{"formula": "Ag2ScAl", "sg": "Fm-3m", "xc": "DFT (PBEsol)", "remark": "not checked against measurements", "squared Drude plasma energy [eV²]": 23.6}
{"formula": "HfSiO4", "sg": "I41/amd", "case": "vacancy of Hf, net spin 1 μB at charge +1 and 0 μB at charge 0", "xc": "DD-r²SCAN", "remark": "such values missed their lab check", "emission width at 0 K (electron capture at charge +1) [eV]": 0.65}
{"formula": "methylated amorphous SiO₂ with 2.8 Si-CH₃/nm² and 1.4 OH/nm² (model of SiOCH)", "case": "reaction O-H* + Ru(EtCp)(NC4H4) → O-Ru(EtCp)* + pyrrole (Ru(EtCp)(NC4H4) = (ethylcyclopentadienyl)(pyrrolyl)ruthenium), 1.45 nm² periodic slab model", "xc": "r²SCAN+rVV10", "remark": "this method missed its lab check on barriers; one patch of a glass that a learned potential made; the slab may have a lower form", "activation barrier (from the adsorbed state) [eV]": 1.21, "transition-state energy (relative to the separated reactants) [eV]": 0.15}
{"formula": "monoclinic HfO2", "sg": "P21/c", "case": "N on O's site next to interstitial H, on the O site with 3 Hf neighbours at a mean 2.08 Å, net spin 1 μB at charge +3 and 0 μB at charge +2, in a metastable form at charge +2", "xc": "DD-r²SCAN", "remark": "one charge is never the lowest (negative U); it has rearranged away from the named sites; the pair isn't bound at some charges; the host also self-traps holes; from an extrapolated curve; such barriers missed their lab check, and real ones can be far lower", "classical capture barrier from the configuration-coordinate curves (hole capture at charge +2) [eV]": 0.07}
{"formula": "a-InGaZnO (In:Ga:Zn = 2:2:1)", "case": "O atom (bonded to 1 In and 2 Ga at 1.82 to 2.23 Å), quenched structure 3, no defects", "xc": "HSE06 on r²SCAN geometries", "remark": "such values missed their lab check; a learned potential made the glass", "quadrupole coupling C_Q of ¹⁷O [MHz]": 5.15}
{"formula": "β-ZrF4(100)", "case": "reaction Zr* + TMEDA(g) → Zr(TMEDA)* (TMEDA = tetramethylethylenediamine) at a top Zr atom (originally bonded to 6 F), 1.54 nm² cell", "xc": "r²SCAN+rVV10", "remark": "not checked against measurements", "reaction energy of the ligand's uptake [eV]": -2.15}
{"formula": "CH2C(C)CH adsorbed on N-terminated ε-TaN(10-11)", "xc": "rev-vdW-DF2", "net Bader charge on the adsorbate [e]": -1.14, "work function change on adsorption (one adsorbate per 1.12 nm²) [eV]": 0.06, "highest harmonic wavenumber of the adsorbate [cm-1]": 3074}
{"formula": "4H-SiC", "sg": "P63mc", "case": "vacancy of Si next to interstitial H, 4H polytype, charge 0, spin 3/2, on the hexagonal site of Si, about C3v symmetry, nucleus: C with 3 Si at 1.84 to 1.85 Å, with the most spin, mean of 3 alike", "xc": "PBEsol on HSE06 geometries", "remark": "a state with opposed spins is lower; not HSE06's ground state", "isotropic ¹³C hyperfine coupling a [MHz]": 25.7, "axial ¹³C hyperfine coupling b (A∥ = a + 2b) [MHz]": 18.6, "net spin on the atom (in its Voronoi cell) [electrons]": 0.647}
{"formula": "lone Pb atom on a substrate-free pristine 1T-HfSe₂ single layer", "xc": "HSE06+rVV10 on r²SCAN+rVV10 geometries", "remark": "the same calculation in r2SCAN+rVV10 missed its lab check; may not be converged", "binding energy (at its deepest site, against the free atom, positive if bound) [eV]": 1.90, "energy relative to the free atom (at the transition state for passing through) [eV]": 2.10}
{"formula": "hydroxylated α-Al₂O₃(0001) surface with 15.3 bridging OH groups per nm²", "case": "band of the Si-O stretch of O bonded to two Al and Si (mixed with the skeletal bend at Si bonded to three C and O; one mode per cell) at the reacting site after the step O-H* + SiMe3Cl → O-SiMe3* + HCl, slab model with a cell area of 1.4 nm²", "xc": "HSE06-D3(BJ)", "remark": "such values missed their lab check in r2SCAN+rVV10; the product may have lower forms", "harmonic wavenumber [cm-1]": 930}
{"formula": "W adatom on a freestanding 2H-WTe₂ monolayer", "xc": "r²SCAN+rVV10", "remark": "the same atoms are lower as another defect; not checked against measurements", "binding energy of the free neutral atom to the sheet (positive if bound) [eV]": 1.38}
{"formula": "fluorinated (-111)-oriented slab of monoclinic HfO₂ with 18.3 × 10¹⁴ fluorine atoms per cm²", "case": "reaction Hf* + 4 F* + 3 C2H6(g) → Hf vacancy + HfF(C2H5)3(g) + 3 HF(g) at a top Hf atom (originally bonded to already come out onto the surface, 6.3 Å from its site, and has 6 F), for a reconstructed variant of the surface, lateral cell area 1.31 nm²", "xc": "r²SCAN+rVV10", "remark": "this method missed its lab check on which materials etch; the surface has many rebuilt forms, and lower ones may exist; the surface is metastable, as it has a lower form", "overall reaction energy per atom removed [eV]": 10.32}
{"formula": "a-Si:H with 10 at.% H (H₁₂Si₁₀₈ model)", "case": "one NO molecule, solute at rest in its lowest-energy site in one amorphous cell, centred 2.33 Å from the nearest atom of the solute-free host, minimum solute–host separation r(N–H) = 2.24 Å", "xc": "r²SCAN+rVV10", "remark": "a learned potential made the glass; the search can miss sites where the gas takes an electron or reacts; for the intact gas, which may also react with the glass", "Bader charge of the molecule [e]": -0.10, "share of the free molecule's spin that stays on it": 0.94, "bond length in the molecule [Å]": 1.170, "largest displacement of an atom of the glass [Å]": 0.12, "strain energy of the glass [eV]": 0.03}
{"formula": "CrB-type VB", "case": "single-crystalline, (111) top surface, in-plane current with I ⟂ [10-1], specularity parameter p = 0 at all surfaces", "xc": "r²SCAN + a Boltzmann size-effect model", "remark": "not checked against measurements; its bulk resistivity comes from a calculation that missed its lab check", "square-wire resistivity at 295 K (5 nm wide) [μΩ cm]": 30.6, "square-wire resistivity at 295 K (10 nm wide) [μΩ cm]": 19.7, "square-wire resistivity at 295 K (20 nm wide) [μΩ cm]": 14.1}
{"formula": "the gas-phase dissociative ionization e⁻ + BMe2(OSiH3) → BMe2⁺ + SiH3O + 2 e⁻", "xc": "CCSD(T)//ωB97X-D3(BJ)", "remark": "not checked against measurements", "thermochemical threshold energy at 0 K [eV]": 12.56}
{"formula": "cleavage of free RhCl(OH)⁺ into RhCl and OH with the charge remaining on RhCl", "xc": "ωB97M-V//ωB97X-D3(BJ)", "remark": "not checked against measurements", "dissociation energy at 0 K [eV]": 2.14}